Simulation summary

r²SCAN run on In₂Ba₅ (space group No. 72) finished: second-order elastic constant C11 = 29.5 GPa, second-order elastic constant C12 = 9.9 GPa, second-order elastic constant C13 = 10.4 GPa, second-order elastic constant C22 = 25.9 GPa, second-order elastic constant C23 = 8.0 GPa, second-order elastic constant C33 = 28.6 GPa
r²SCAN run on Zr2Pd (space group I4/mcm) (remark: elastically unstable) finished: second-order elastic constant C11 = 165 GPa, second-order elastic constant C12 = 141 GPa, second-order elastic constant C13 = 89.2 GPa, second-order elastic constant C33 = 199 GPa, second-order elastic constant C44 = 14.1 GPa, second-order elastic constant C66 = -3.1 GPa
r²SCAN+U run on K₂Co₃(SO₄)₃(OH)₂·2H₂O (space group No. 36) finished: second-order elastic constant C44 = 31.2 GPa, second-order elastic constant C55 = 26.4 GPa, second-order elastic constant C66 = 22.2 GPa
r²SCAN+rVV10 run on C₂H₃CuN₄S (space group No. 14) finished: second-order elastic constant C44 = 16.5 GPa, second-order elastic constant C55 = 26.5 GPa, second-order elastic constant C66 = 17.2 GPa, second-order elastic constant C15 = -22.2 GPa, second-order elastic constant C25 = 3.1 GPa, second-order elastic constant C35 = -11.8 GPa
r²SCAN run on La2Mg3Zn3 (space group R3m) finished: second-order elastic constant C11 = 93.9 GPa, second-order elastic constant C12 = 33.2 GPa, second-order elastic constant C13 = 25.7 GPa, second-order elastic constant C33 = 98.8 GPa, second-order elastic constant C44 = 29.9 GPa, second-order elastic constant C14 = -4.6 GPa
r²SCAN run on MnNbP (space group No. 62) finished: second-order elastic constant C11 = 348 GPa, second-order elastic constant C12 = 155 GPa, second-order elastic constant C13 = 85.5 GPa, second-order elastic constant C22 = 316 GPa, second-order elastic constant C23 = 114 GPa, second-order elastic constant C33 = 289 GPa
r²SCAN run on ScPdSi (space group Pnma) finished: second-order elastic constant C44 = 83.7 GPa, second-order elastic constant C55 = 54.4 GPa, second-order elastic constant C66 = 53.0 GPa
r²SCAN+rVV10 run on Li₂HPO₃·H₂O (space group No. 14) finished: second-order elastic constant C46 = -2.2 GPa
r²SCAN+rVV10 run on IrTe₆I₃ (space group No. 167) finished: second-order elastic constant C11 = 29.2 GPa, second-order elastic constant C12 = 10.0 GPa, second-order elastic constant C13 = 12.9 GPa, second-order elastic constant C33 = 64.9 GPa, second-order elastic constant C44 = 11.4 GPa, second-order elastic constant C14 = 6.7 GPa
r²SCAN run on PbPdSiP₄O₁₄ (space group No. 11) finished: second-order elastic constant C46 = 17.2 GPa
r²SCAN run on Ga₂Pd₄ScY (space group No. 187) finished: second-order elastic constant C11 = 185 GPa, second-order elastic constant C12 = 112 GPa, second-order elastic constant C13 = 88.3 GPa, second-order elastic constant C33 = 171 GPa, second-order elastic constant C44 = 32.4 GPa
r²SCAN run on Zn₃SeS₂ (space group No. 9) finished: second-order elastic constant C11 = 128 GPa, second-order elastic constant C12 = 51.2 GPa, second-order elastic constant C13 = 42.2 GPa, second-order elastic constant C22 = 127 GPa, second-order elastic constant C23 = 42.4 GPa, second-order elastic constant C33 = 136 GPa
r²SCAN+rVV10 run on Sn₂MgSb₂ (space group No. 36) finished: second-order elastic constant C11 = 73.3 GPa, second-order elastic constant C12 = 41.8 GPa, second-order elastic constant C13 = 23.9 GPa, second-order elastic constant C22 = 64.8 GPa, second-order elastic constant C23 = 28.0 GPa, second-order elastic constant C33 = 34.8 GPa
r²SCAN+rVV10 run on ordered SnTe₀.₇₅Se₀.₂₅ (space group No. 65) finished: second-order elastic constant C11 = 89.3 GPa, second-order elastic constant C12 = 3.8 GPa, second-order elastic constant C13 = 52.0 GPa, second-order elastic constant C22 = 137 GPa, second-order elastic constant C23 = 4.6 GPa, second-order elastic constant C33 = 89.4 GPa
r²SCAN run on AlPdIrTi (space group No. 119) finished: second-order elastic constant C11 = 276 GPa, second-order elastic constant C12 = 176 GPa, second-order elastic constant C13 = 179 GPa, second-order elastic constant C33 = 293 GPa, second-order elastic constant C44 = 97.7 GPa, second-order elastic constant C66 = 145 GPa
r²SCAN run on TiPdAu4 (space group C2/m) finished: second-order elastic constant C44 = 38.8 GPa, second-order elastic constant C55 = 43.9 GPa, second-order elastic constant C66 = 53.3 GPa, second-order elastic constant C15 = 19.6 GPa, second-order elastic constant C25 = -11.9 GPa, second-order elastic constant C35 = 0.2 GPa
r²SCAN+U run on Co3O2F4 (space group P21/c) finished: second-order elastic constant C44 = 61.9 GPa, second-order elastic constant C55 = 58.6 GPa, second-order elastic constant C66 = 96.2 GPa, second-order elastic constant C15 = -4.8 GPa, second-order elastic constant C25 = 5.9 GPa, second-order elastic constant C35 = -2.1 GPa
r²SCAN+rVV10 run on ThLiRbTe₃ (space group No. 63) finished: second-order elastic constant C11 = 55.0 GPa, second-order elastic constant C12 = 14.3 GPa, second-order elastic constant C13 = 12.5 GPa, second-order elastic constant C22 = 25.8 GPa, second-order elastic constant C23 = 13.2 GPa, second-order elastic constant C33 = 71.0 GPa
r²SCAN run on NpCaSr₂O₆ (space group No. 14) finished: second-order elastic constant C46 = -4.9 GPa
r²SCAN+U run on MoScF₆ (space group No. 225) finished: second-order elastic constant C11 = 266 GPa, second-order elastic constant C12 = 18.1 GPa, second-order elastic constant C44 = 13.4 GPa
r²SCAN run on BaLiBS₃ (space group No. 14) finished: second-order elastic constant C11 = 50.3 GPa, second-order elastic constant C12 = 25.0 GPa, second-order elastic constant C13 = 23.3 GPa, second-order elastic constant C22 = 69.5 GPa, second-order elastic constant C23 = 30.3 GPa, second-order elastic constant C33 = 68.6 GPa
r²SCAN run on InSc₂Si (space group No. 11) finished: second-order elastic constant C44 = 80.0 GPa, second-order elastic constant C55 = 45.2 GPa, second-order elastic constant C66 = 42.8 GPa, second-order elastic constant C15 = -21.6 GPa, second-order elastic constant C25 = 8.6 GPa, second-order elastic constant C35 = 7.5 GPa
r²SCAN run on H-type La₂Si₂O₇ (space group No. 2) finished: second-order elastic constant C44 = 45.2 GPa, second-order elastic constant C55 = 39.0 GPa, second-order elastic constant C66 = 28.1 GPa, second-order elastic constant C14 = 17.8 GPa, second-order elastic constant C15 = 6.9 GPa, second-order elastic constant C16 = -0.4 GPa
r²SCAN run on Ca7Sb3O2 (space group I4/mmm) finished: second-order elastic constant C11 = 103 GPa, second-order elastic constant C12 = 34.4 GPa, second-order elastic constant C13 = 39.3 GPa, second-order elastic constant C33 = 64.2 GPa, second-order elastic constant C44 = 35.8 GPa, second-order elastic constant C66 = 45.9 GPa
r²SCAN run on Ga₃Pt₂PdSc₃ (space group No. 189) finished: second-order elastic constant C11 = 213 GPa, second-order elastic constant C12 = 97.6 GPa, second-order elastic constant C13 = 113 GPa, second-order elastic constant C33 = 131 GPa, second-order elastic constant C44 = 61.3 GPa
r²SCAN run on Al₂Ir₂Fe₂TiZr (space group No. 115) finished: second-order elastic constant C11 = 391 GPa, second-order elastic constant C12 = 123 GPa, second-order elastic constant C13 = 136 GPa, second-order elastic constant C33 = 380 GPa, second-order elastic constant C44 = 134 GPa, second-order elastic constant C66 = 126 GPa
r²SCAN run on CaScPd6 (space group P4/mmm) finished: second-order elastic constant C11 = 155 GPa, second-order elastic constant C12 = 112 GPa, second-order elastic constant C13 = 114 GPa, second-order elastic constant C33 = 157 GPa, second-order elastic constant C44 = 63.7 GPa, second-order elastic constant C66 = 67.4 GPa
r²SCAN run on Yb₃Ge₅ (space group No. 189) finished: second-order elastic constant C11 = 115 GPa, second-order elastic constant C12 = 25.6 GPa, second-order elastic constant C13 = 30.3 GPa, second-order elastic constant C33 = 127 GPa, second-order elastic constant C44 = 51.3 GPa
r²SCAN run on NiTaAs (space group No. 62) finished: second-order elastic constant C11 = 305 GPa, second-order elastic constant C12 = 177 GPa, second-order elastic constant C13 = 130 GPa, second-order elastic constant C22 = 321 GPa, second-order elastic constant C23 = 182 GPa, second-order elastic constant C33 = 284 GPa
r²SCAN run on RhMoNb₂ (space group No. 123) finished: second-order elastic constant C11 = 331 GPa, second-order elastic constant C12 = 186 GPa, second-order elastic constant C13 = 178 GPa, second-order elastic constant C33 = 323 GPa, second-order elastic constant C44 = 72.3 GPa, second-order elastic constant C66 = 110 GPa
r²SCAN run on La2RhCu (space group Amm2) finished: second-order elastic constant C44 = 16.1 GPa, second-order elastic constant C55 = 30.3 GPa, second-order elastic constant C66 = 15.1 GPa
r²SCAN run on InPdNiSc (space group No. 216) finished: second-order elastic constant C11 = 169 GPa, second-order elastic constant C12 = 113 GPa, second-order elastic constant C44 = 68.6 GPa